DFT results

formula & system & method & remark & result \\
\hline
the reaction (CH3)3CNH2* → CH3C(CH2)(CH3)NH2* + H* on Ir(111) precovered with 2.9 PF3 per nm² & 1.03 nm² cell & harmonic transition-state theory on rev-vdW-DF2 & this method missed its lab check on clean surfaces' barriers; any barrier to entering the layer is left out; may be too fast, as any rise to the separated fragments isn't counted & log₁₀ of the reaction probability per gas-surface collision at 300 °C, without blocking by the layer 0.0 \\
H-covered Ge(001)-2×1 & reaction SiH3(g) + H* → SiH4(g) (abstraction by a radical) at a surface Ge atom, 2.56 nm² cell & r2SCAN+rVV10 & not checked against measurements & reaction energy with both reactants and products at infinite separation -0.82 eV; reaction energy ΔE, separated reactants → adsorbed products (before desorption) -1.05 eV; desorption energy of the gaseous product 0.23 eV \\